DFT results

Compound	Space group	Case	Functional	Remark	Result
bare Au(111) surface	-	band of the antisymmetric deformation of CH3 bonded to Si (mixed with the umbrella of CH3 bonded to N; 7 modes per cell) at the reacting site after the step SiMe3(NMe2) → SiMe3* + NMe2*, 1.2 nm² per periodic cell	GGA-PBEsol	such values missed their lab check in r2SCAN+rVV10; the real surface's full reconstruction is left out; the product may have lower forms	ω_harm (intensity-weighted mean) 1369 1/cm
cubic GaP	-	Sn on the P site (SnP), charge +1, spin 1, about C3v symmetry, nucleus: Ga with 4 P at 2.35 to 2.38 Å, 5.98 Å from the atom with the most spin, mean of 6 alike	HSE06 hybrid DFT	the ground state is unsure; the isotropic part lacks core polarization	isotropic hf interaction constant a of ⁶⁹Ga 4.23 MHz; axial hyperfine coupling constant b of ⁶⁹Ga (with A∥ = a + 2b) 3.34 MHz
cubic SrTiO3 (Pm-3m) with Y on 3.7% of the Sr sites (6.2×10²⁰ cm⁻³)	-	periodic array of neutral dopants, at the undoped r2SCAN lattice, no spin-orbit coupling	r2SCAN meta-GGA	the same calculation in HSE06 missed its lab check; forms that distort the whole host were lower	E_F − E_VBM 2.453 eV; electron optical effective mass 0.727 m0; plasma energy E_p without background dielectric screening 1.09 eV
pristine Ir(111)	-	C atom (bonded to 3 H and N; one of 4 alike) of intact adsorbed Zr(NEtMe)4, θ = 0.63 nm⁻²	r²SCAN+rVV10	-	shortest C–H bond length 1.09 Å; d_max(C–H) 1.10 Å; r(C-N) 1.47 Å; height above the topmost non-hydrogen atom of the adsorbate-free surface 2.9 Å
reaction NiCp(NO)* → Ni(Cp)* + NO* on Si-terminated NiSi2(111) precovered with 2.6 N(CH3)2 per nm²	-	slab cell with a surface area of 1.15 nm²	optB88-vdW//rev-vdW-DF2	the same calculation in rev-vdW-DF2 missed its lab check on clean surfaces' barriers; it binds differently on the clean surface	change in apparent activation energy relative to the clean surface, both measured from the gas phase 0.09 eV
diamond cubic Si	Fd-3m, No. 227	pair made of a substitutional In impurity and a substitutional S impurity (InSi–SSi), charge 0, spin 1/2, about C3v symmetry, nucleus: Si with 4 Si at 2.35 to 2.37 Å, 3.76 Å from the atom with the most spin, mean of 6 alike	PBEsol on HSE06 geometries	probably depends on the cell's size	spin density integrated over the atom's Voronoi cell 0.014 electrons
elementary step SiH3Cl* → SiH3* + Cl* on RuSi(110) (CsCl structure, Ru/Si termination) precovered with 7.2 Cl nm⁻²	-	slab cell with a surface area of 0.97 nm²	optB88-vdW//rev-vdW-DF2	not checked against measurements; the layer rearranges into a higher form than its reference, and a lower one may exist	reaction energy relative to isolated adsorbed species, without coadsorbate interactions 0.26 eV
alpha-cristobalite SiO2 (101) surface, single silanol coverage 4.9 /nm²	-	reaction O-VOCl2* + H → O-VOCl* + HCl (ligand's removal by a hydrogen atom; following O-H* + VOCl3 → O-VOCl2* + HCl; the grafted V is bonded to one O of the surface), in-plane supercell area 1.63 nm²	HSE06-D3(BJ)//r²SCAN+rVV10	not checked against measurements	activation barrier relative to the adsorbed state 0.09 eV; TS energy vs. separated reactants 0.08 eV; reverse barrier height with respect to the products in their adsorbed state 2.29 eV; effective energy barrier including the desorption step (largest climb from any state to any later state) 0.34 eV
V2N	P-31m, No. 162	Mo on the vanadium site (Mo_V)	optB86b-vdW on r²SCAN geometries	not checked against measurements	solution energy of Mo relative to bulk Mo and bulk V 1.09 eV
Ru	P6_3/mmc, No. 194	freestanding 1.17-nm-thick (10-10)-oriented thin film, atomic layers: 10, termination: Ru on both faces, cut 0.78 Å above the adjacent layer, top-face adsorbate: ordered Cl, 8.7 at./nm², temperature: 300 K, transport direction: [1-210]	RPBE on rescaled r²SCAN geometries	not checked against measurements; functionals differ widely on its moments; the adsorbed atoms are so close that they probably repel and overlap	ballistic electrical conductance per unit transverse length 18.2 G₀/nm; Sharvin conductance per unit area 1.19 ×10¹⁵ S/m²; Sharvin conductance per unit area relative to the bulk value 0.829; conductivity ratio σ/σ_bulk assuming equal, constant relaxation times 0.572; majority-spin ballistic conductance fraction G_maj/(G_maj + G_min) 51 %; ballistic conductance relative to the clean film along the same crystal direction 0.889
AsH3/β-Si3N4(0001) (clean surface)	-	non-dissociative adsorption, θ = 0.67 nm⁻²	r²SCAN+rVV10	not checked against measurements; the surface is metastable, as it has a lower form; at best metastable, as a reacted form is lower in r2SCAN+rVV10	energy of adsorption, negative when adsorption is favorable -1.56 eV
the transition state of the gas-phase ligand exchange RhF6 + SiH2I2 → RhF5I + SiH2FI	-	quartet path, step 2 of 2	ωB97X-D3(BJ)	-	modulus of the imaginary frequency ω‡ 86 1/cm; sum of Hirshfeld charges on the atoms of the first reactant -0.24 e; net spin population (α − β) on the first reactant moiety 2.06
sublimation Ti2(C8H13O3)2(OiPr)6(s) → Ti2(C8H13O3)2(OiPr)6(g) (C8H13O3 has SMILES CC([O-])=CC(=O)OC(C)(C)C)	-	hypothetical molecular crystal built by substitution into the Zr analogue's structure, P-1, 2 f.u. per primitive cell	r²SCAN+rVV10//rev-vdW-DF2	the same calculation in rev-vdW-DF2 missed its lab check on differences between like compounds	sublimation energy excluding zero-point and thermal contributions 170.2 kJ mol⁻¹; sublimation enthalpy at 298 K, estimated as the static lattice energy magnitude minus 2RT 165.3 kJ mol⁻¹
uptake of one C2H6O2 by [Ge(OH)5]⁻ in water, releasing 2 H2O and forming [Ge(C2H4O2)(OH)3]⁻	-	ligand, in any protonation state: ethylene glycol	ωB97M-V/SMD//B3LYP-D4 with no outer waters	not checked against measurements, and ωB97M-V/SMD's mean absolute error on binding constants is 9.3 log units	base-10 logarithm of the equilibrium constant at 25 °C 3.1; standard molar Gibbs energy of reaction at 25 °C -17.5 kJ mol⁻¹
gas-phase protolysis Ta((CH3)3CN)(N(CH3)2)3 + CH3CH(CH3)OH → Ta(CH3CH(CH3)O)((CH3)3CN)(N(CH3)2)2 + HN(CH3)2	-	-	ωB97M-V//ωB97X-D3(BJ)	this method missed its lab check on transition metals' reaction enthalpies	ΔH of reaction at 298 K -65.5 kJ mol⁻¹; reaction Gibbs free energy (T = 100 °C, p = 1 bar) -65.6 kJ mol⁻¹; reaction Gibbs free energy (T = 200 °C, p = 1 bar) -64.8 kJ mol⁻¹; reaction Gibbs free energy (T = 300 °C, p = 1 bar) -63.8 kJ mol⁻¹; reaction Gibbs free energy (T = 400 °C, p = 1 bar) -62.7 kJ mol⁻¹
Al(CH3)3 adsorbed on Al/Co-terminated CoAl(110) precovered with 6.6 CH3 per nm²	-	0.91 nm² cell	optB88-vdW//rev-vdW-DF2	the same calculation in rev-vdW-DF2 missed its lab check on clean surfaces; an adsorbed state may be short-lived; it may split as it lands; it binds differently on the clean surface	ΔE_ads relative to the clean surface (positive = weaker adsorption) 0.53 eV
bare C54-TiSi2(001)	-	intact adsorbed SiCl2, coverage 0.64 per nm²	r²SCAN on r²SCAN+rVV10 geometries	the thin slab distorts; the surface is metastable, as it has a lower form; at best metastable, as a reacted form is lower	work function of the adsorbate-covered surface 3.98 eV
HF-mediated Si–N bond cleavage in the Si(OH)3-NHSiH3 cluster model of SiN_x in water	-	6 added explicit waters, c(etchant) = 1 mol/L, along the associative path	PBE0-D3(BJ)/SMD//B3LYP-D4	this method missed its lab check	relative Gibbs energy of the pre-reactive complex (25 °C, separated reactants as zero) 11.6 kJ mol⁻¹; ΔG of TS1 for Si-F bond formation at 25 °C with respect to the separate reactants 52.8 kJ mol⁻¹; free energy ΔG of the reaction intermediate referenced to infinitely separated reactants (adduct, 25 °C) -4.7 kJ mol⁻¹; Gibbs energy at 25 °C of the second transition state, where the silicon–nitrogen bond breaks, referenced to infinitely separated reactants 1.3 kJ mol⁻¹; ΔG(separated reactants → product complex) at 25 °C -31.9 kJ mol⁻¹
Hf segregant at the Ti-terminated Mo(110)/TiN(111) coincidence interface	-	solute replacing the most compressed Mo atom, one per 0.98 nm², 14:13 surface-cell coincidence, 0.8° rotation, strain on TiN 0.2% and -2.7%	r2SCAN meta-GGA	not checked against measurements; an idealized interface, with no sites tried inside the TiN	impurity segregation energy with respect to the substitutional position in bulk Mo (negative = attractive) 0.16 eV
bare (110)-oriented NiAl surface	-	ordered monolayer of the carboxylic acid C13H26O2 (R-COOH → RCOO* + ½ H2, R = dodecyl), 4.33 molecules/nm², 1 per cell	rev-vdW-DF2	this kind of calculation missed its lab check	monolayer thickness (top atom of the uncoated surface to top atom of the molecules, excluding H) 14.5 Å
clean GaN(000-1)-2×2 with Ga adatoms	-	neutral Y atom on Ga's site, 1.05 nm² cell	r²SCAN+rVV10	-	mean length of the Y atom's bonds to the host (in an adatom's place) 2.18 Å; mean Y–host bond length d_avg at a site in the second atomic layer 2.25 Å; d̄_Y-host, fourth atomic layer 2.19 Å; average bond length between an Y atom in the sixth atomic layer and its host neighbors 2.18 Å
interstitial H in amorphous In-Ga-Zn oxide (In:Ga:Zn = 2:1:3)	-	162-atom sample no. 3, Fermi level at the conduction band minimum, against ½H2	r2SCAN meta-GGA	a learned potential made the glass; the activation energy is too high, to judge by measurements	E_f + E_m (lowest formation energy, long-range migration barrier), q = +1 -0.01 eV
silicon-doped, cation-deficient Zn0.67Mg0.33O, hexagonal BN-like polymorph with planarity enforced, 2.08% dopant and 2.08% compensating vacancies on cation sites	-	stress-free, Zn30Mg16SiO48 SQS supercell, one configuration	r²SCAN+rVV10	-	CN_eff(O) 4.4; average bond distance of O to its bonded neighbors 2.011 Å
α-Al2O3	R-3c, No. 167	pair made of Zn on the Al site and a H interstitial defect (Zn_Al–H_i), charge +2, spin 1, about C1 symmetry, nucleus: O with 3 Al at 1.91 to 2.00 Å, with the most spin	PBEsol on HSE06 geometries	-	Fermi contact hyperfine coupling a_iso of ¹⁷O -13.8 MHz; anisotropic part b of the ¹⁷O hyperfine interaction (A∥ = a_iso + 2b) -42.6 MHz; C_Q(¹⁷O) -7.73 MHz; spin density integrated over the atom's Voronoi cell 0.602 electrons
amorphous In-Zn oxide (In:Zn = 1:5)	-	Zn atom (bonded to 4 O; 3.26 Å from the defect) at interstitial H (charge -1; as H on metal; nearest metals Zn at 1.6 Å, In at 1.9 Å, Zn at 2.2 Å, Zn at 3.1 Å and In at 3.2 Å)	r2SCAN meta-GGA	not checked against measurements; a learned potential made the glass; usually not the lowest form at this charge; includes a lasting rearrangement of the glass; without the cell's charged background, about 0.2 eV higher per unit of positive charge; with the core hole its sign may differ	initial-state contribution to the Zn 1s binding energy shift from the average over Zn atoms in the defect-free film -0.02 eV; Zn 1s binding energy shift without final-state effects, relative to the same atom in the absence of the defect 0.15 eV
the reaction SiH3Cl* → SiH2Cl* + H* on Si-terminated MnP-type RhSi(011) (axes b < a < c) precovered with 15.2 F per nm²	-	1.58 nm² cell	harmonic transition-state theory on optB88-vdW//rev-vdW-DF2	the same calculation in rev-vdW-DF2 missed its lab check on clean surfaces' barriers; the layer has a lower arrangement that the search missed; the surface itself rearranges; counts from the reactant's rearranged layer; the top may be too high, as its layer is in a higher form than the reactant's; may include a further rebuilding of the surface; the layer is metastable; a lower path, on which other bonds change too, may exist; only an estimate, as no saddle converged; may be too fast, as any rise to the separated fragments isn't counted; a reactant or product has no intact minimum	log10(s_r) at 300 °C, with s_r the reactive sticking coefficient without blocking by the layer -20.2
N_O near the Al2O3/GaN(0001) interface	-	a-Al2O3/GaN(000-1) N-face, interface 2, 1.8 Å into the a-Al2O3, site bonded to 3 Al	r2SCAN meta-GGA	one site in one model; the defect moves or rebonds away from this site; the same calculation in HSE06 missed its lab check	(0/-1) charge transition level above the VBM of GaN 0.56 eV
fluorinated bixbyite In2O3(111), with 10.1 F per nm²	-	recoil ejection of F from the surface, single trajectory, F bonded to 2 In atoms of the slab and 0.39 Å lower than the highest atom, given 5.52 eV of kinetic energy along the outward normal, 1.78 nm² supercell, T = 0 K	r²SCAN molecular dynamics	-	outward z-displacement of F at time 7.39 fs 0.54 Å; outward z-displacement of F at time 15.84 fs 1.07 Å; outward z-displacement of F at time 24.3 fs 1.51 Å; outward z-displacement of F at time 36.74 fs 2.03 Å; outward z-displacement of F at time 51.71 fs 2.55 Å; outward z-displacement of F at time 68.7 fs 3.07 Å
interstitial oxygen near the interfaces of a HfO2/SiO2 bilayer dielectric on Si(110)	-	in a-SiO2 at a distance of 0.7 Å from interface 1, where the upper Si(110) surface meets SiO2, attached to 2 Si when q = 0 and 2 Si when q = -2	TASK	one site in one model; a metastable level in HSE06; its rebonding leaves an atom further out short of a bond; its depth differs with its charge; the same calculation in HSE06 missed its lab check	ε(-1/-2) − E_VBM, Si 1.00 eV
SiF4 adsorbed at the bare (001) face of monoclinic HfO2	-	non-dissociative adsorption, θ = 0.95 nm⁻²	RPBE-D3//r²SCAN+rVV10	not checked against measurements; the surface is metastable, as it has a lower form; at best metastable, as a reacted form is lower in r2SCAN+rVV10; a bond of the surface opens	energy of adsorption, negative when adsorption is favorable -1.48 eV
HfO2/SiO2 on strained Si0.75Ge0.25(001) with the in-plane lattice constant of Si	-	Si atom (bonded to 2 O at 1.59 to 1.62 Å, 1 Ge at 2.37 Å and 1 Si at 2.37 Å; bonded to the added O; 0.4 Å into the Si0.75Ge0.25 from the Si0.75Ge0.25/SiO2 interface at the channel's upper face) at a Si dangling bond (backed by one Ge, one O and one Si) with added O (charge -1; 0.3 Å into the amorphous SiO2 from the Si0.75Ge0.25/SiO2 interface at the channel's upper face) in a stack	HSE06 ΔSCF	atoms' shifts narrowly missed their lab check; one small model of the interface; the alloy is an ordered stand-in; the frozen core made Si's shifts 12% too large in test molecules	Si 2p BE shift (reference: mean line position inside defect-free Si0.75Ge0.25) 1.14 eV
amorphous In-Zn oxide (In:Zn = 2:1)	-	In atom (bonded to 5 O; 3.09 Å from the defect) at an O vacancy holding one H (charge +1; as H on metal; the missing O was bonded to 3 In and 1 Zn; nearest metals In at 1.9 Å, In at 2.3 Å, In at 2.3 Å, Zn at 2.7 Å and In at 3.3 Å)	r2SCAN meta-GGA	such values missed their lab check, which had only other elements; a learned potential made the glass	C_Q(¹¹⁵In) 166 MHz; EFG asymmetry parameter η 0.35